Compound & Space group & Theory & Result \\
\hline
As2FeNiSr & I-4m2 & r2SCAN & theoretical density 6.16 g/cm^3; energy above the lowest-energy combination of other phases -1 meV per atom; cohesive energy E_c 4.06 eV atom⁻¹; DOS at the Fermi level 0.47 per eV per atom \\
Al3C3U & P6_3/mmc & r2SCAN+rVV10 & average volume per atom 12 A^3/atom \\